Calculations on MnFe7B8 [#8] with PBEsol+DMFT yield a calculated Eg of 0.00 eV. With r²SCAN+D3(BJ), we obtain for Hf3ZrS8 [#166] a formation energy per atom of -1.88 eV per atom. With r²SCAN, we obtain for Sc3C [R-3m] a DOS near EF (about ±0.2 eV) of 1.259 states/eV per atom and a Fermi velocity averaged over the Fermi surface of 1.646 10⁵ m/s. With GGA-PBEsol, we obtain for a neutral Au interstitial in PtAu2 [I4/mmm] (27-atom cell) (remark: doubtful) a DOS near EF (about ±0.4 eV) of 0.578 states/eV per atom. Calculations on Mg8Pt2Bi3 [Cmmm] with PET-OMat-S (machine-learned potential) yield a bulk modulus of 46 GPa. With r²SCAN, we obtain for a neutral Mg-on-Pd antisite (next to 8 Pd and 4 Sc) in MgScPd6 [#123] (32 atoms per supercell, pure elements as reference) a defect formation enthalpy ΔHf of -0.46 eV. Calculations on PdPtSn4 [P4/mmm] with HSE06 yield a calculated Eg of 0.00 eV. Calculations on KMnCl3 [P4/mbm] with PBEsol+SOC (remark: not the ground state) yield a calculated Eg of 1.04 eV. With r²SCAN-L, we obtain for a (001)-oriented KGaH2 surface [#63] (film thickness 18.0 Å) (remark: doubtful: it includes the strain energy of another functional's geometry) an E_surf of 0.62 J/m^2. Calculations on a (100)-oriented ScRhCuSi2 surface [#119] (film thickness 7.7 Å) with HSE06 yield a calculated Eg of 0.00 eV. Calculations on a (110)-oriented ZrPdAg surface [#107] (film thickness 12.3 Å) with r²SCAN+SOC yield a DOS near EF (about ±0.2 eV) of 0.570 states/eV per atom. Calculations on neutral interstitial Cu in CdZn5SeTe5 [#156] (cell size N_atoms = 36) with r²SCAN+D3(BJ)-ATM (remark: doubtful: the moment doesn't fit the electron count, so bands are partly filled on this k-mesh) yield a M_tot per cell of 0.713 Bohr magnetons and a highest spin magnetic moment among all atomic sites of 0.077 Bohr magnetons. Calculations on a (100)-oriented palladium silicide surface [#129] (film thickness 5.6 Å) with LDA yield a DOS near EF (about ±0.2 eV) of 0.448 states/eV per atom. With GGA-PBEsol, we obtain for CoAsTe [#198] a conduction-band effective mass of 1.37 mₑ. Calculations on a (11-20)-oriented K2Pb2AsSb surface [#156] (film thickness 8.8 Å) with HSE06 yield a calculated Eg of 0.60 eV. With r²SCAN, we obtain for NaO2Br [#14] a unit cell dimension a of 4.333 Å, a lattice parameter b of 11.21 Å and a c-axis lattice parameter of 6.323 Å. With HSE12s, we obtain for a neutral Ca-on-Ba antisite in BaCaIrGa [#160] (cell size N_atoms = 28) a DOS near EF (about ±0.4 eV) of 0.675 states/eV per atom. Calculations on a (110)-oriented zinc germanium nitride surface [#122] (film thickness 4.8 Å) with HSE06 yield an E_surf of 1.90 J/m^2. Calculations on a neutral Y interstitial in Y2ScGa9 [P4/mmm] (24-atom cell) with HISS yield a DOS near EF (about ±0.4 eV) of 0.324 states/eV per atom. With TM, we obtain for a (010)-oriented V3Cr surface [#71] (film thickness 4.1 Å) a DOS near EF (about ±0.2 eV) of 1.570 states/eV per atom. With r²SCAN, we obtain for the (11-20) surface of SrCaCu2P2 [P-3m1] (4.0 Å film) a conduction band minimum below the vacuum level of 2.42 eV. Calculations on LaCoC [#14] with HSE06 (remark: doubtful) yield a calculated Eg of 0.29 eV. Calculations on Ca2Au4AgAl3 [C222] with HISS yield a DOS near EF (about ±0.4 eV) of 0.330 states/eV per atom. With WC, we obtain for MgCdZn4S6 [#160] a calculated largest eigenvalue gap in the neighborhood of the Fermi level of 1.710 eV and a calculated HOMO-LUMO energy gap ΔEHL of 1.710 eV. Calculations on a neutral Pd-on-Pt antisite in Ba8Pt2Pd3 [C2/m] (26-atom cell) with HISS yield a DOS near EF (about ±0.4 eV) of 0.451 states/eV per atom. Calculations on K2NiBr5 [P4/mmm] with LDA yield a DOS near EF (about ±0.4 eV) of 0.285 states/eV per atom. With optB88-vdW, we obtain for a (11-20)-oriented SrPd2In surface [#194] (film thickness 9.2 Å) a work function φ of 3.29 eV. With GGA-PBEsol, we obtain for Al2Ga2PSb3 [Amm2] a transverse acoustic velocity vT in polycrystalline form of 2.595 km/s and a θD^el of 288.0 K. With GGA-PBEsol, we obtain for Ga2GeTe [#122] (remark: doubtful: the gap is so narrow that the bands may be inverted) a hole effective mass (harmonic mean over directions) of 0.045 mₑ. With PET-OMAD-S (machine-learned potential), we obtain for Au4In5Sn3 [#121] a formation energy per atom of -0.21 eV per atom. Calculations on a (110)-oriented zircon-type hafnium silicate surface (film thickness 7.0 Å) with vdW-DF-C09 (remark: doubtful: it includes the strain energy of another functional's geometry) yield an E_surf of 1.75 J/m^2. With r²SCAN, we obtain for a (11-20)-oriented Sc2ZrN3 surface [#164] (film thickness 9.5 Å) a calculated Eg of 0.00 eV.